Calculated properties

Formula, System, Theory, Remark, Axial hyperfine parameter b of ⁹¹Zr (defined by A∥ = a + 2b) [MHz]
baddeleyite (ZrO₂), "C incorporated on the O sublattice adjacent to Ga incorporated on the Zr sublattice, charge 0, spin 1/2, on the O site with 3 Zr at a mean 2.09 Å, about C1 symmetry, nucleus: Zr with 7 O at 2.04 to 2.35 Å, 3.32 Å from the atom with the most spin", r2SCAN on HSE06 geometries, this charge is never the stable one; the isotropic part lacks core polarization; in a test radical the isotropic part was over 25% off the all-electron value, -1.49